LiSbS2(10-11) surface [R-3], outermost layer Sb, subsurface S; r²SCAN; Δz of surface Sb (positive away from the slab center): -0.06 Å
MnSn3(001) surface [Cmce], outermost layer half a layer of Sn, subsurface 4 Sn; r²SCAN; electron work function: 4.20 eV